First-principles data

Formula	System	Functional	Remark	Result
non-crystalline Si₃N₄ with 4.3 surface NH₂ and 4.3 surface NH per square nanometer	reaction N-H* + Ru(tmm)(CO)3 → N-Ru(CO)3(tmm·H)* (Ru(tmm)(CO)3 = tricarbonyl(trimethylenemethane)ruthenium) at a full inhibitor layer of butylamine (bound by BuNH2 → C4H11N*; 1.7 per nm²), 1.16 nm² supercell, gas pressure 10 Pa	transition-state theory on rev-vdW-DF2//r²SCAN+rVV10	not checked against measurements; a higher saddle may lie on the way; an unconfirmed saddle; its edge-sharing tetrahedra may be unusually reactive; one patch of a glass that a learned potential made; other bonds change too; the product can fall back, so it assumes a further step that takes 1 s; the slab has a lower form; with estimated vibrations	log10 of the net rate per site in s⁻¹, ignoring competing reactions (150 °C) -9.3; log10 of the net rate per site in s⁻¹, ignoring competing reactions (250 °C) -7.9; log10 of the net rate per site in s⁻¹, ignoring competing reactions (350 °C) -8.2
amorphous SiO₂ with 4.1 OH per 100 Å² of surface	reaction O-H* + Ru(EtCp)2 → O-Ru(EtCp)* + EtCpH (Ru(EtCp)2 = bis(ethylcyclopentadienyl)ruthenium) at a full inhibitor layer of butyl(dimethylamino)dimethylsilane (bound by SiMe2(nBu)(NMe2) + H* → SiC6H15* + C2H7N; 2.1 per nm²), 1.45 nm² supercell, gas pressure 10 Pa	transition-state theory on HSE06-D3(BJ)//r²SCAN+rVV10	not checked against measurements; an unconfirmed saddle; one patch of a glass that a learned potential made; the separated products may be too high; the slab has a lower form; with estimated vibrations	log10 of the net rate per site in s⁻¹, ignoring competing reactions (150 °C) -29.8; log10 of the net rate per site in s⁻¹, ignoring competing reactions (250 °C) -24.8; log10 of the net rate per site in s⁻¹, ignoring competing reactions (350 °C) -21.3
bare tungsten(110)	reaction Hf(NMe2)4 → C8H23HfN4* + H* (by C-H scission; Hf(NMe2)4 = tetrakis(dimethylamido)hafnium) at a full inhibitor layer of iodoethane (bound by EtI → C2H4* + I* + ½ H2; 2.7 per nm²), less one molecule per cell,, 1.48 nm² supercell, gas pressure 10 Pa	transition-state theory on optB88-vdW//r²SCAN+rVV10	not checked against measurements; assumes that the H is carried off; the inhibitors move aside, over an unknown barrier; the reference layer relaxed to a lower form; with estimated vibrations	log10 of the net rate per site in s⁻¹, ignoring competing reactions (150 °C) -4.4; log10 of the net rate per site in s⁻¹, ignoring competing reactions (250 °C) -4.9; log10 of the net rate per site in s⁻¹, ignoring competing reactions (350 °C) -5.2
bare ruthenium(0001)	reaction [C4H9S]* + Hf(NO3)4 → NO3* + [C4H9S]Hf(NO3)3 at a full inhibitor layer of butanethiol (bound by BuSH → C4H9S* + ½ H2; 5.7 per nm²), 1.57 nm² supercell, gas pressure 10 Pa	transition-state theory on rev-vdW-DF2//r²SCAN+rVV10	not checked against measurements; from a constrained structure, not a true saddle; the adsorbed precursor is ionized, so this holds only at about one per cell; the final products' energy is unknown; with estimated vibrations	log10 of the net rate per site in s⁻¹, ignoring competing reactions (150 °C) -46.7; log10 of the net rate per site in s⁻¹, ignoring competing reactions (250 °C) -38.1; log10 of the net rate per site in s⁻¹, ignoring competing reactions (350 °C) -32.3
amorphous HfO₂ with 6.7 OH per 100 Å² of surface	reaction O-H* + HfCp(NMe2)3 → O-Hf(C5H5)(NMe2)2* + HNMe2 (HfCp(NMe2)3 = (cyclopentadienyl)tris(dimethylamido)hafnium) at a full inhibitor layer of butyl(dimethylamino)dimethylsilane (bound by SiMe2(nBu)(NMe2) + H* → SiC6H15* + C2H7N; 2.5 per nm²), less one molecule per cell,, 1.19 nm² supercell, gas pressure 10 Pa	transition-state theory on rev-vdW-DF2//r²SCAN+rVV10	not checked against measurements; one patch of a glass that a learned potential made; with estimated vibrations	log10 of the net rate per site in s⁻¹, ignoring competing reactions (150 °C) -9.4; log10 of the net rate per site in s⁻¹, ignoring competing reactions (250 °C) -8.7; log10 of the net rate per site in s⁻¹, ignoring competing reactions (350 °C) -8.3
amorphous Al₂O₃ with 7.2 OH per 100 Å² of surface	reaction [C2H5O]* + MoCl5 → Cl* + [C2H5O]MoCl4 at a full inhibitor layer of ethanol (bound by EtOH + OH* → C2H5O* + H2O; 5.4 per nm²), 1.11 nm² supercell, gas pressure 10 Pa	transition-state theory on HSE06-D3(BJ)//r²SCAN+rVV10	not checked against measurements; from a constrained structure, not a true saddle; in the adsorbed product the ligand only bridges to the surface; one patch of a glass that a learned potential made; the slab has a lower form; with estimated vibrations	log10 of the net rate per site in s⁻¹, ignoring competing reactions (250 °C) 2.7; log10 of the net rate per site in s⁻¹, ignoring competing reactions (400 °C) 1.6; log10 of the net rate per site in s⁻¹, ignoring competing reactions (550 °C) 0.9